Task: estimate the PBE result for the (112̄0) face of rhombohedral ZnSiN₂ [R3m] (t_film = 4.6 Å).
Answer: CBM depth below vacuum 4.5 eV

Q: What does HSE06 give for the (010) surface of YScInN3 [Imm2] (9.4 Å film)?
A: The CBM depth below vacuum is 2.0 eV.

Task: estimate the PBE+D3(BJ) result for the (112̄0) face of rhombohedral In₄GaSb₅ [R3m] (t_film = 7.0 Å).
Answer: CBM depth below vacuum 4.3 eV

Task: estimate the PBEsol result for the (0001) face of trigonal Te [P3₁21] (t_film = 11.9 Å).
Answer: CBM depth below vacuum 5.0 eV
Measurements on Te (hexagonal, P3121) find an electron affinity of 4.44 eV.

Q: What does PBE give for the (11-20) surface of 4H-ZnS [P63mc] (9.5 Å film)?
A: The CBM depth below vacuum is 3.2 eV.
As measured, ZnS (phase not stated) has an electron affinity of 3.9 eV (300 K).

Task: estimate the r²SCAN result for the (112̄0) face of lithium niobite (LiNbO₂) (t_film = 5.8 Å).
Answer: CBM depth below vacuum 2.6 eV

Task: estimate the PBEsol result for a free-standing 2D crystal of monoclinic Hf₂Se₃S [Cm] (3-layer-thick film).
Answer: CBM depth below vacuum 5.3 eV

Q: What does HSE06@PBE give for the (101̄0) face of 4H-SiC (H-capped slab of thickness 10.7 Å)?
A: The CBM depth below vacuum is 2.0 eV.